Al$_{5}$NP$_{3}$As(1 0 0) slab [Imm2], 3.8 Å film by DFT-LDA (remark: doubtful: it includes the strain energy of another functional's geometry) => surface energy 0.9 J/m2